First-principles data

With r²SCAN, we obtain for rhombohedral Hg2Zn3STe4 [R3m, #160] a V/N of 29 Å3/atom.
With SevenNet-l3i5 (machine-learned potential), we obtain for hexagonal Nb3GeO6 [P6_322, #182] (ε_biax = +1.6% in the (0001) plane) a V/N of 14 Å3/atom.